With GAM, we obtain for Hf4PtCu [#10] a theoretical Eg of 0.00 eV.
Calculations on a titanium dopant on a hafnium site (Ti_Hf) in Hf2VRh5 [#55] (1 out of 8) with PBEsol yield a DOS near EF (about ±0.4 eV) of 0.753 states/eV per atom.
With r2SCAN, we obtain for a (100) slab of Ga3NPAs [#44] (7.4 Å thin film) an E_vac − E_CBM of 4.64 eV.
With PBEsol, we obtain for a (10-11) slab of Ir3Co2 [#166] (4.6 Å thin film) a degree of spin polarisation around EF of -18.95 % and a maximum spin magnetic moment on a single atom of 1.815 Bohr magnetons.
Calculations on MgSc2B6 [P6/mmm] with HSE03 yield an atomic volume of 9.8 Å3/atom.
Calculations on a neutral hydrogen interstitial defect (H_i) in LaScGa2 [#225] (32-atom host supercell, chemical potentials taken from the elemental phases) with PET-OMat-S (machine-learned potential) yield a ΔEf of 0.11 eV.
Calculations on the neutral arsenic vacancy (V_As) (site 4 of 5) in Ga3Al3NAs5 [#6] (periodic cell with 24 atoms) with HSE06 yield a DOS near EF (about ±0.4 eV) of 0.088 states/eV per atom.
Calculations on a (100) slab of ZrNi2Si2 [#139] (5.6 Å thin film) with PBEsol yield an electron work function of 4.58 eV.
With LDA, we obtain for Pt substituting for Cu in Cu3AsS4 [P-43m] (1 in 12) a DOS near EF (about ±0.4 eV) of 0.368 states/eV per atom.
Calculations on a neutral Pd-on-Au antisite (site 1 of 2) in La8Ir3PdAu4 [R-3m] (32-atom cell) with HSE12 yield a DOS near EF (about ±0.4 eV) of 0.461 states/eV per atom.
With PET-OMAD-S (machine-learned potential), we obtain for a (010) slab of KCNSe [#57] (6.7 Å thin film) a γ_surf of 0.15 J/m2.
Calculations on Pd6Pt2Zn3Cd [#107] with PBEsol yield a Debye temperature (elastic) of 307.4 K.
With HSE06, we obtain for Ca4CdAg3 [#229] a formation energy per atom of -0.26 eV per atom.
With BEEF-vdW, we obtain for a (110)-oriented film of MoNi2Zn (thickness ~7 Å, W replacing the outermost Mo atoms) a DOS near EF (about ±0.2 eV) of 0.684 states/eV per atom.
With PBEsol+D3(BJ), we obtain for CsRbBi2O5 [#1] (remark: doubtful) a direction-averaged hole mass mh (harmonic mean) of 1.308 m_0.
With evGW@r2SCAN, we obtain for Cd3Zn3TeS3Se2 [Cm] a theoretical Eg of 2.00 eV.